Calculated properties

Na₂BaP₂ (I4/mmm) by GGA-PBEsol => lowest zone-center optical phonon frequency (negative if imaginary) 89.94 cm⁻¹
Hf₂NbCN (R3m) by r²SCAN => atomic volume 14 A^3/atom
PuCl3 (P63/m), +3% biaxial strain in the (0001) plane by SOGGA => highest spin magnetic moment among all atomic sites 5.001 μB, E_strained − E_unstrained 6.011 meV/atom, direction-averaged in-plane stress σ_ip (positive for tension) 1.328 GPa
CoNi₂ (Fmmm) by WC => magnetic moment 1.0 μB/atom